Computed values

Within LDA, orthorhombic GePdTi in Pnma, #62 ((100) biaxial strain, ε = -0.5%) is found to have a D(E) averaged from about 0.4 eV below to about 0.4 eV above E_F of 0.441 states/eV per atom, a total energy per atom referenced to zero strain of 0.725 meV per atom and a mean in-plane normal stress in the tension-positive convention of -1.543 GPa.

Within HSE12+SOC, trigonal ordered Hf1.5Zr3Ti1.5FeSe2 in P31m, #157 (under 1.5 GPa pressure) is found to have a D(E) averaged from about 0.4 eV below to about 0.4 eV above E_F of 0.413 states/eV per atom.